Simulation summary

r2SCAN+rVV10 run on BiCaSr2N (space group P4/mmm, tetragonal) finished: calculated smallest direct gap including spin–orbit coupling (SOC) = 0.07 eV
r²SCAN run on BiPO4 (space group I41/amd, tetragonal) finished: calculated smallest direct gap including spin–orbit coupling (SOC) = 4.08 eV
r²SCAN run on Na2Tl2OsO6 (space group C2/m) finished: calculated smallest direct gap including spin–orbit coupling (SOC) = 0.16 eV
r²SCAN run on ZnTlSbF6 (space group P3, trigonal) finished: calculated smallest direct gap including spin–orbit coupling (SOC) = 4.54 eV
r²SCAN run on SnCuYS3 (space group P21/m, monoclinic) finished: calculated smallest direct gap including spin–orbit coupling (SOC) = 1.74 eV
r2SCAN+rVV10 run on Al2Te2Se (space group Imm2, orthorhombic) finished: calculated smallest direct gap including spin–orbit coupling (SOC) = 2.23 eV
r2SCAN+rVV10 run on TlNa2SbCl6 (space group R3, rhombohedral) finished: calculated smallest direct gap including spin–orbit coupling (SOC) = 3.21 eV
r²SCAN run on Bi2SrBa3O9 (space group P-3m1, trigonal) finished: calculated smallest direct gap including spin–orbit coupling (SOC) = 0.79 eV